Simulation summary

PBE0-D3(BJ) on r2SCAN+rVV10 geometries run on amorphous Nb2O5, one He atom, at one cell's bottleneck, in a ring of 6 Nb and 6 O atoms, centred 1.99 Å from the nearest atom of the undisturbed glass, closest contact He to O 2.20 Å (remark: not checked against measurements; a learned potential made the glass) finished: barrier to permeation (highest point of the easiest path through the glass, relative to the free gas) = 0.57 eV, barrier to diffusion (highest point of the easiest path through the glass, relative to the lowest site) = 0.56 eV
r2SCAN+rVV10 run on polar orthorhombic Hf0.5Zr0.5O2 with Ce substituting for 12.5% of the cations, (111) film at -2% biaxial strain, one quasi-random Hf14Zr14Ce4O64 cell finished: effective coordination number of Ce = 6.8, mean bond length of Ce = 2.260 Å, effective coordination number of Hf = 6.7, mean bond length of Hf = 2.123 Å, effective coordination number of Zr = 6.7, mean bond length of Zr = 2.136 Å
LAK on r2SCAN geometries run on amorphous indium-zinc oxide (1:1 In:Zn), O atom (bonded to 2 In and 2 Zn; 2.81 Å from the defect) at an O vacancy (charge 0; the missing O was bonded to 1 In and 3 Zn; nearest metals In at 1.7 Å, Zn at 1.7 Å, Zn at 1.7 Å, Zn at 2.6 Å and Zn at 3.3 Å) (remark: such values missed their lab check; a learned potential made the glass) finished: quadrupole coupling C_Q of ¹⁷O = 3.92 MHz
ωB97M-V//ωB97X-D3(BJ) run on reaction GeF2I2(g) + e⁻ → GeFI2⁺(g) + F(g) + 2e⁻ (remark: not checked against measurements) finished: thermochemical threshold energy at 0 K = 13.03 eV
ωB97M-V//ωB97X-D3(BJ) run on gaseous IrCp(PH3)⁻, anion of: (cyclopentadienyl)(phosphine)iridium finished: ground-state spin multiplicity = 2
ωB97X-D3(BJ) run on the transition state of the gas-phase protolysis NbF5 + (CH3)2NNH2 → Nb(CH3N(CH3)NH)F4 + HF, singlet path finished: Nb-F distance (breaking bond) = 2.21 Å, Nb-F Mayer bond order (breaking bond) = 0.42, H-N distance (breaking bond) = 1.27 Å, H-N Mayer bond order (breaking bond) = 0.41, Nb-N distance (forming bond) = 2.15 Å, Nb-N Mayer bond order (forming bond) = 1.07
ωB97M-V/SMD//B3LYP-D4 run on the fourth intermediate in the aqueous cleavage of the Si-O bond of Si(OSiH3)2(NH2)-OSiH3 (a cluster model of silicon oxynitride) by H3PO4, 3 further explicit waters, etchant at 1 mol/L, associative path; at this point: adduct finished: Si-O Wiberg bond order (bond to the leaving group) = 0.38, intrinsic atomic orbital charge on the central Si = 1.79 e, intrinsic atomic orbital charge on the leaving O = -0.82 e
r2SCAN-D4//ωB97X-D3(BJ) run on gaseous ReOF2, name: difluorooxorhenium (remark: not checked against measurements; a ground state's spin is unsure) finished: adiabatic ionization energy = 9.44 eV, adiabatic electron affinity = 1.55 eV, anion vertical detachment energy = 2.38 eV
r2SCAN+rVV10//rev-vdW-DF2 run on POF3 on Ru(0001) (remark: the same calculation in rev-vdW-DF2 missed its lab check on binding energies; some starts fell apart, so it may be short-lived) finished: harmonic free energy of adsorption at 10 Pa (200 °C) = 0.15 eV, harmonic free energy of adsorption at 10 Pa (300 °C) = 0.40 eV, harmonic free energy of adsorption at 10 Pa (400 °C) = 0.64 eV
HSE06 run on orthorhombic HfO2 (Pca21, No. 29) with 6.25% of its cations replaced by Y, one (001) cation plane being filled before the adjacent one is started, and 1.56% of its O sites left vacant to balance the charge, stress-free, Hf30Y2O63 cell finished: mean static permittivity (at fixed strain) = 21.1, static permittivity along the long axis a (at fixed strain) = 18.6, static permittivity along b (at fixed strain) = 22.1, static permittivity along the polar axis c (at fixed strain) = 22.5
r2SCAN+rVV10 run on bare Mo(110), reaction HfCl4 → HfCl3* + Cl* at a full inhibitor layer of bis(dimethylamino)dimethylsilane (bound by SiMe2(NMe2)2 → SiC6H17N2* + ½ H2; 2.0 per nm²), 1.54 nm² cell (remark: not checked against measurements; the inhibitors move aside, over an unknown barrier; the top may be a constrained point on the way into the layer) finished: transition-state energy (relative to the separated reactants) = 0.08 eV, shift of the transition-state energy by the inhibitor (inhibited less uninhibited surface, each at its best site) = 3.26 eV
B2GP-PLYP-D3(BJ)//ωB97X-D3(BJ) run on gas-phase dissociative electron attachment e⁻ + BCl(OEt) → B(OEt) + Cl⁻ (remark: not checked against measurements) finished: thermochemical threshold energy at 0 K = -0.33 eV
PBEsol + non-self-consistent spin-orbit coupling on rescaled r2SCAN geometries run on Ag (Fm-3m), free-standing 0.41 nm thick (100) film, 2 atomic layers, 300 K, current along [011] (remark: not checked against measurements) finished: ballistic conductance per width = 5.42 G₀/nm, ballistic conductance per cross-sectional area = 1.04 ×10¹⁵ S/m², ratio to the bulk's ballistic conductance per area = 1.12, ratio to the bulk's conductivity (at the same constant relaxation time) = 1.10
HISS run on V_O + S near the interface of a-Al2O3 on a-InGaZnO4, 0.7 Å into the amorphous InGaZnO4 from interface 2 (remark: one site in one model; not checked against measurements) finished: binding energy (positive if bound) relative to a free S atom (charge +1 before and after) = 3.73 eV, binding energy (positive if bound) relative to a free S atom (charge 0 before and after) = 4.76 eV
transition-state theory on r2SCAN+rVV10 (no better than guessing on published processes) run on bare W(110) surface versus an amorphous Si3N4 surface with 4.3 NH2 per nm² and 4.3 NH per nm², initial uptake of MoF6 after the inhibitor bis(dimethylamino)dimethylsilane (100 Pa; a layer with a one-molecule gap in each cell wherever it stays), precursor at 10 Pa (remark: this method missed its lab check on sticking probabilities; first steps on ideal surfaces, not a film's selectivity; one patch of a glass that a learned potential made; the slab has a lower form; this approach missed its lab check on selectivity; uptake on W(110) may be too high) finished: log10 of the uptake rate on W(110) over that on Si3N4 (250 °C) = 0.2, log10 of the uptake rate on W(110) over that on Si3N4 (400 °C) = 1.0
PBEsol + Landauer transport run on C11b MoSi2(110) / C11b WSi2(110) junction, listed from the bottom up, strained by up to 0.2%, close-packed rows parallel (remark: the same calculation in r2SCAN missed its lab check on sharp joins of pure metals; an idealized interface; sensitive to the cell, as the crystal has few channels) finished: specific resistance = 1.36 fΩ m², mean electron reflection probability (incident from the lower MoSi2) = 9.34 %, mean electron reflection probability (incident from the upper WSi2) = 20.4 %, Landauer conductance per area = 0.1099 ×10¹⁵ S/m²
r2SCAN+rVV10 run on adatom-bearing Co(0001), reaction Co(CO)4* → Co(CO)4(g) at the added Co atom (originally bonded to 3 Co), 1.31 nm² cell (remark: not checked against measurements; a state may be metastable) finished: desorption energy of the etch product = 3.78 eV
HSE06 run on Si2N2O (Cmc21), F on O's site next to O on N's site, in its lowest form at each charge (remark: not checked against measurements) finished: transition level above valence band (0/-2) = 5.33 eV, pressure coefficient of the transition level's height above the valence band (0/-2) = 25 meV/GPa, pressure coefficient of the transition level's depth below the conduction band (0/-2) = 33 meV/GPa
r2SCAN-D4//ωB97X-D3(BJ) run on the product complex of the gas-phase reaction Hf(N(CH3)2)3Cp + HOSiH2OSiH2OH → Hf(OSiH2OSiH2OH)(N(CH3)2)3 + CpH, singlet; second reactant: a molecular model of a pair of neighbouring silanols; surface modeled: silica (remark: not checked against measurements) finished: enthalpy at 298 K relative to the separated reactants = -78.2 kJ/mol
B2GP-PLYP-D3(BJ)//ωB97X-D3(BJ) run on dissociative ionization of gaseous GaBr by electron impact to form Ga⁺ + Br + 2 e⁻ (remark: not checked against measurements) finished: thermochemical threshold energy at 0 K = 10.13 eV
r2SCAN+rVV10 run on AlN(10-10), with one NH2 on each top Al and one H on each top N, after adsorbing 2.2 HF per nm², 0.93 nm² cell (remark: from a provisional projection) finished: mean ICOHP of the intact back bonds to N before the modification (surface Al bonded to 1 F of the added atoms) = -5.41 eV, mean ICOHP of the intact back bonds to N after the modification (surface Al bonded to 1 F of the added atoms) = -5.60 eV
HSE06 run on zinc-blende Si0.5Ge0.5 (F-43m, cubic), interstitial fluorine, an ordered alloy, charge 0, spin 1/2, about Cs symmetry, nucleus: F with 1 Si at 1.64 Å, part of the defect, 2.2 Å from the atom with the most spin (remark: this charge is never the stable one; in a test radical the isotropic part was over 25% off the all-electron value) finished: principal ¹⁹F hyperfine value (smallest in size) = 441 MHz, principal ¹⁹F hyperfine value (middle in size) = 441 MHz, principal ¹⁹F hyperfine value (largest in size) = 490 MHz, core-polarization part of the isotropic ¹⁹F hyperfine coupling = -2.19 MHz
LDA run on wurtzite-type GaN substituted with calcium on 6.25% of the cation sites and compensating nitrogen vacancies on 2.08% of the nitrogen sites, stress-free, one quasi-random Ga45Ca3N47 cell, single domain (remark: not checked against measurements) finished: elastic constant C11 = 310 GPa, elastic constant C12 = 122 GPa, elastic constant C13 = 97 GPa, elastic constant C33 = 336 GPa, elastic constant C44 = 82 GPa
LDA on r2SCAN+rVV10 geometries run on a free-standing (101) film of 2 cation layers cut from tetragonal (P42/nmc) Hf0.5Zr0.5O2, indexed on a 3.6 × 3.6 × 5.2 Å cell, Hf and Zr in alternate planes, with 4 × (O replaced by 2 F) on each face per 45 Å² cell (remark: not checked against measurements) finished: energy of the crystal that it was cut from relative to the bulk monoclinic (P21/c) phase = 84.7 meV per cation
transition-state theory on rev-vdW-DF2//r2SCAN+rVV10 run on amorphous Si3N4 with 4.3 NH2 and 4.3 NH per 100 Å² of surface, bis(tert-butylimido)bis(dimethylamido)molybdenum adsorbed on a full inhibitor layer of acetic acid (bound by AcOH + NH2* → C2H3O2* + NH3; 4.3 per nm²), 1.16 nm² cell (remark: not checked against measurements; crowded by its periodic images; one patch of a glass that a learned potential made; the slab has a lower form; with estimated vibrations) finished: Arrhenius activation energy of molecular desorption (250 °C) = 0.70 eV, log10 of the rate constant of molecular desorption in s⁻¹ (150 °C) = 11.4, log10 of the rate constant of molecular desorption in s⁻¹ (250 °C) = 13.0
optB88-vdW//r2SCAN+rVV10 run on amorphous HfO2 with 6.7 OH per nm², reaction O-H* + Hf(NMe2)4 → O-Hf(NMe2)3* + HNMe2 (Hf(NMe2)4 = tetrakis(dimethylamido)hafnium) at a full inhibitor layer of 1,2,4-triazole (bound by triazole + OH* → C2H2N3* + H2O; 4.2 per nm²), less one molecule per cell,, 1.19 nm² cell (remark: not checked against measurements; one patch of a glass that a learned potential made; the top may be a constrained point on the way into the layer) finished: transition-state energy (relative to the separated reactants) = -0.84 eV, shift of the transition-state energy by the inhibitor (inhibited less uninhibited surface, each at its best site) = 1.18 eV
r2SCAN run on interstitial H in amorphous InGaZnO4 of low density (4.75 g/cm³), charge -1, as a hydroxyl whose O is bonded to Ga at 1.83 Å, Zn at 2.01 Å, with the next O 1.91 Å from H (remark: a learned potential made the glass; this method's wavenumbers just missed their lab check) finished: harmonic O-H stretch wavenumber = 3556 cm-1, O-H bond length = 0.975 Å, Bader charge of H = 0.60 e
ωB97M-V//r2SCAN+rVV10 run on AlMe2Cl adsorbed on a free monolayer of WS2, coverage 0.72 per nm², intact (remark: not checked against measurements; counts from the monomer, though the vapour can be largely dimers) finished: adsorption energy (negative if bound) = -0.63 eV
r2SCAN+rVV10 run on TiN(100) surface carrying 11.2 adsorbed bromine atoms per nm², with no adsorbates beforehand, reaction HBr(g) → Br(surface) + 1/2 H2(g), 0.71 nm² cell (remark: not checked against measurements; a rebuilt layer, which a real surface needn't reach) finished: mean reaction energy (from zero up to this coverage) = -1.08 eV
HSE06 at r2SCAN's lattice run on bixbyite indium(III) oxide (Ia-3, cubic), interstitial hydrogen, charge +1, C1 symmetry, local vibrational mode: the highest of 4, mainly a stretch of O-H (remark: rough, as the stretch pulls hard on its neighbours) finished: harmonic wavenumber = 3379 cm-1
rev-vdW-DF2 run on reaction Co(CO)4* → Co(CO)3* + CO* on Si-terminated CoSi2(111) precovered with 3.6 CO per nm², 1.12 nm² cell (remark: this method missed its lab check on clean surfaces' barriers; the barrier may be far too high, as the top wasn't joined to the reactant; no saddle, as the path falls straight to the products) finished: energy of the proposed path's top above the adsorbed reactant = 0.27 eV, energy of the proposed path's top relative to the gas-phase reactant = -1.47 eV
LAK on r2SCAN geometries run on In2O3 (Ia-3) with Ge on 6.25% of the In sites (1.9×10²¹ cm⁻³), periodic array of neutral dopants, site beside 6 O, at the undoped r2SCAN lattice, site symmetry -3, no spin-orbit coupling (remark: the same calculation in HSE06 missed its lab check; another form is close in energy, and other methods may prefer it) finished: theoretical change in the band gap on doping (between the host-like band edges) = -0.146 eV